orthorhombic La3Cu (Pnma), +1.5% biaxial strain in the (001) plane / LDA / D(E) averaged from about 0.4 eV below to about 0.4 eV above E_F: 1.425 states/eV per atom
orthorhombic SrMg2Zn6 (Immm) / MACE-MPA-0 (machine-learned potential) / lowest optical phonon frequency at Γ (imaginary shown as negative): -32.16 cm^-1
trigonal Mn2Fe3Al4 (P-3m1), at 12 GPa / vdW-DF-cx / D(E) averaged from about 0.2 eV below to about 0.2 eV above E_F: 0.993 states/eV per atom / electron spin polarization in an energy window around E_F: -45.71 % / maximum local spin moment: 2.047 Bohr magnetons
BP (P63/mmc), +0.75% biaxial strain in the (0001) plane / r2SCAN+rVV10 / m_e*: 0.45 m_0; vs lab value: unstrained BP (zincblende, F-43m): electron mass = 0.67 m_e (300 K)
trigonal W3VS6Se2 (P3m1), at 4 GPa / r2SCAN+D3(BJ)-ATM / calculated band gap: 0.00 eV
wurtzite cadmium telluride, +1.6% biaxial strain in the (10-10) plane / MACE-MPA-0+D3(BJ) (machine-learned potential) / E_strain: 2.846 meV/atom / average in-plane stress (tensile positive): 0.819 GPa
monoclinic Hf2MnSe4 (C2/m) / PBEsol / magnetic moment per atom: 0.55 μB/atom
TiCl3, sheet / r2SCAN / unit-cell edge length a: 6.170 angstrom / average distance from each atom to its closest neighbor: 2.424 angstrom / thickness excluding van der Waals radii: 2.771 angstrom
tetragonal Y5CoAg4 (P4/mmm) / HSE06 (remark: doubtful: it includes the strain energy of another functional's geometry) / formation energy: -0.35 eV atom⁻¹
tetragonal Nb4Ru2NiAl9 (P4mm) / HSE12s / calculated band gap: 0.00 eV
rhombohedral ScCuO3 (R-3c), on the lattice of GdCuO3 / HSE06 / D(E) averaged from about 0.2 eV below to about 0.2 eV above E_F: 0.194 states/eV per atom
tetragonal Y2Sc2O (P4/mmm), at 2 GPa / r2SCAN-L / D(E) averaged from about 0.2 eV below to about 0.2 eV above E_F: 1.084 states/eV per atom